DFT results

Ti2InN (P63/mmc), Se substituting for N, 1 in 8 by r2SCAN+SOC → substitution energy 3.95 eV
PtPd2Ni5Ge8 (Pm), Ru substituting for Pd (next to 6 Ge, 2 Ni and 2 Pt), 1 in 4 by HSE06 → substitution energy 0.25 eV
HfNb2Se6, Sb on the Nb site (SbNb) in a sheet, 1/6 substitution by PBEsol → substitution energy 2.26 eV
rock-salt InTe, Sn on the In site (SnIn), 1/16 substitution by r2SCAN+SOC (remark: doubtful: it includes the strain energy of another functional's geometry) → substitution energy 0.40 eV
monoclinic KTaO3 (#12), Hf on the Ta site (HfTa), 1/6 substitution by HSE06 (remark: doubtful: two programs disagree under PBEsol) → substitution energy 1.18 eV
hexagonal LaPt4Ga6 (#187), Au on the Pt site (AuPt) (8-fold site), 1/12 substitution by HSE06 → substitution energy 1.17 eV
orthorhombic CaAuBi (#36), Cd on the Au site (CdAu), 1/8 substitution by r²SCAN → substitution energy 0.94 eV
hcp Ru (P63/mmc), Zn substituting for Ru, 1 in 36 by PET-MAD-S 1.6 (machine-learned potential) → substitution energy -0.06 eV